Calculated properties

| Crystal | Case | Theory | Remark | Result |
|---|---|---|---|---|
| isolated neutral P–Nb atom pair | lowest-energy state found, zero impact parameter, as a function of c.m. collision energy | scalar-relativistic r²SCAN | not checked against measurements | distance of closest approach at 1 eV 1.686 Å; distance of closest approach at 3 eV 1.628 Å; distance of closest approach at 10 eV 1.490 Å; distance of closest approach at 30 eV 1.281 Å; distance of closest approach at 100 eV 1.022 Å; distance of closest approach at 300 eV 0.771 Å |
| isolated neutral Se–In atom pair | lowest-energy state found, zero impact parameter, as a function of c.m. collision energy | scalar-relativistic CCSD(T) | not checked against measurements | distance of closest approach at 1 eV 1.875 Å; distance of closest approach at 3 eV 1.795 Å; distance of closest approach at 10 eV 1.629 Å; distance of closest approach at 30 eV 1.408 Å; distance of closest approach at 100 eV 1.136 Å; distance of closest approach at 300 eV 0.904 Å |
| isolated neutral P–S atom pair | lowest-energy state found, zero impact parameter, as a function of c.m. collision energy | scalar-relativistic PBE0 | not checked against measurements | distance of closest approach at 1000 eV 0.4231 Å; distance of closest approach at 3000 eV 0.2572 Å |
| isolated neutral Al–Ca atom pair | lowest-energy state found, zero impact parameter, as a function of c.m. collision energy | scalar-relativistic MP2 | not checked against measurements | distance of closest approach at 1 eV 2.316 Å; distance of closest approach at 3 eV 2.020 Å; distance of closest approach at 10 eV 1.596 Å; distance of closest approach at 30 eV 1.256 Å; distance of closest approach at 100 eV 0.942 Å; distance of closest approach at 300 eV 0.647 Å |
| an isolated pair of neutral K and V atoms | lowest electronic state found, head-on collision, by centre-of-mass energy | scalar-relativistic MP2 | not checked against measurements; less sure, as one determinant describes the pair poorly | distance of closest approach at 1 eV 2.200 Å; distance of closest approach at 3 eV 1.868 Å |
| isolated neutral Ne–Si atom pair | lowest-energy state found, zero impact parameter, as a function of c.m. collision energy | scalar-relativistic ωB97M-V | not checked against measurements | distance of closest approach at 1 eV 1.855 Å; distance of closest approach at 3 eV 1.544 Å; distance of closest approach at 10 eV 1.238 Å; distance of closest approach at 30 eV 1.003 Å; distance of closest approach at 100 eV 0.773 Å; distance of closest approach at 300 eV 0.557 Å |
| isolated neutral Br–Ru atom pair | lowest-energy state found, zero impact parameter, as a function of c.m. collision energy | scalar-relativistic LDA | not checked against measurements | distance of closest approach at 1000 eV 0.638 Å; distance of closest approach at 3000 eV 0.460 Å |
| an isolated pair of neutral Kr and Te atoms | lowest electronic state found, head-on collision, by centre-of-mass energy | scalar-relativistic Hartree-Fock | not checked against measurements | distance of closest approach at 1 eV 2.838 Å; distance of closest approach at 3 eV 2.341 Å; distance of closest approach at 10 eV 1.885 Å; distance of closest approach at 30 eV 1.569 Å; distance of closest approach at 100 eV 1.233 Å; distance of closest approach at 300 eV 0.946 Å |